Calculated properties

[BEEF-vdW on rev-vdW-DF2 geometries] unmodified aluminum (111), ordered monolayer of the carboxylic acid C13H10O2 (R-COOH → RCOO* + ½ H2, R = biphenyl-4-yl), areal density 4.84 nm⁻², 2-molecule supercell (remark: not checked against measurements; a thicker slab binds a little more weakly): grafting energy per molecule from the vapour onto the ungrafted surface (favourable when negative) = -2.05 eV
[optB88-vdW on rev-vdW-DF2 geometries] bare wurtzite ZnO(10-10), ordered monolayer of the carboxylic acid C7H5F9O2 (R-COOH → RCOO* + H*, R = 1H,1H,2H,2H-perfluorohexyl, H* on a surface anion), 2.39 molecules per nm², 2 per cell (remark: not checked against measurements): grafting energy per molecule from the vapour onto the ungrafted surface (favourable when negative) = -3.14 eV
[optB88-vdW on rev-vdW-DF2 geometries] bare tetragonal SrTiO3(001), TiO2-ended, ordered monolayer of the phosphonic acid C6H7O3P (R-PO(OH)2 → RPO3H* + H*, R = phenyl, H* on a surface anion), 2.2 molecules per nm², 2 per cell (remark: not checked against measurements): grafting energy per molecule from the vapour onto the ungrafted surface (favourable when negative) = -3.53 eV
[rev-vdW-DF2] clean RuAl(110) surface, ordered monolayer of the carboxylic acid C7H6O2 (R-COOH → RCOO* + ½ H2, R = phenyl), areal density 3.99 nm⁻², 2-molecule supercell (remark: not checked against measurements; r2SCAN+rVV10's magnetism here may be an artefact): grafting energy per molecule from the vapour onto the ungrafted surface (favourable when negative) = -1.67 eV, ΔE_rxn per unit area (vs uncoated surface + gas, negative if exothermic) = -6.7 eV/nm², substrate work function before coating = 4.94 eV